Calculations on rhombohedral OsTlO3(11-20) in R-3, No. 148 (10.7 Å thick layer) with HSE12s+SOC yield an EA of 4.40 eV.
Calculations on rhombohedral CdAlAsSe(11-20) in R3m, No. 160 (4.1 Å thick layer) with PBEsol+D3 yield an EA of 3.30 eV.
Calculations on tetragonal B2CS(110) in I-42d, No. 122 (10.2 Å thick layer) with LDA yield an EA of 4.76 eV.
Calculations on trigonal MgCd2ZnSe4(11-20) in P3m1, No. 156 (4.2 Å thick layer) with r2SCAN+D3(BJ) yield an EA of 3.43 eV.
With r2SCAN, we obtain for monoclinic Sr5Sn2(001) in C2/c, No. 15 (8.4 Å thick layer) an EA of 2.75 eV.
With r2SCAN, we obtain for monoclinic In5Cl3I2(010) in C2/m, No. 12 (4.8 Å thick layer) an EA of 2.46 eV.
Calculations on monoclinic BiSb3Se6(100) in P2_1/m, No. 11 (11.4 Å thick layer) with MS1 yield an EA of 4.46 eV.
With LDA, we obtain for trigonal Ga3N2P(11-20) in P3m1, No. 156 (8.5 Å thick layer) an EA of 4.68 eV.
Calculations on monoclinic MgCd5Te6(010) in Cm, No. 8 (13.7 Å thick layer) with BLYP yield an EA of 3.63 eV.
With HSE06, we obtain for the (11-20) surface of Ge5S2Se2Te in R3m (7.8 Å film) an EA of 3.79 eV.
Calculations on the (010) surface of ScAgSnS3 in Cmcm (6.8 Å film) with HSE06 yield an EA of 3.24 eV.
Calculations on a 2D form of orthorhombic AgS2 in Fmmm, No. 69 (1L) with MVS yield an EA of 5.28 eV.
Calculations on orthorhombic Sr3SeTe2(010) in Immm, No. 71 (13.0 Å thick layer) with r2SCAN yield an EA of 2.34 eV.
Calculations on orthorhombic Sr2HfTe4(100) in Pbam, No. 55 (8.2 Å thick layer) with HSE06 yield an EA of 3.25 eV.
Calculations on tetragonal InAlP2(110) in I-42d, No. 122 (4.0 Å thick layer) with PBEsol yield an EA of 3.79 eV.
Calculations on orthorhombic Ga3Al2P5(100) in Imm2, No. 44 (7.7 Å thick layer) with LDA yield an EA of 4.45 eV.
With LDA, we obtain for the (110) surface of In2AlP3 in Cmc21 (11.9 Å film) an EA of 4.10 eV.
With HSE06, we obtain for monoclinic Cd2Mn3O8(110) in C2/m, No. 12 (5.0 Å thick layer) (remark: not the ground state) an EA of 4.24 eV.
Calculations on trigonal Al2BP2As(11-20) in P3m1, No. 156 (3.7 Å thick layer) with LDA yield an EA of 4.18 eV.
With r2SCAN, we obtain for the (11-20) surface of HgZn4S2Te3 in R3m (6.2 Å film) an EA of 3.71 eV.
With PBEsol, we obtain for the (100) surface of Sr2ZnNAs in P21/m (19.5 Å film) an EA of 1.71 eV.
Calculations on a 2D form of monoclinic AgCrP2S6 in P2/c, No. 13 (2-layer stack) with HSE06 (remark: not the ground state) yield an EA of 4.47 eV.
Calculations on monoclinic Pb5S2SeTe2(010) in C2/m, No. 12 (8.7 Å thick layer) with PBEsol yield an EA of 3.72 eV.
Calculations on a 2D form of orthorhombic MoSSe in Pmma, No. 51 (1L) with HSEsol yield an EA of 3.93 eV.